* single He atom inserted into amorphous Ti42Si8N50, in one cell, at the most stable site, with nearby atoms Ti 2.34, N 2.48, N 2.56, N 2.57, Ti 2.57, N 2.69 Å away: r2SCAN (remark: a learned potential made the glass) net Bader charge of the helium atom -0.05 e, partial atomic volume Ω_He (rough estimate) 2.1 Å3, largest displacement magnitude among host atoms (on N) 0.15 angstrom
* AuAl2 (Fm-3m), He trapped at a vacancy of Au, He next to 8 Al and 5 Au: r2SCAN He Bader charge -0.12 e, Bader atomic volume of helium 5.6 Å3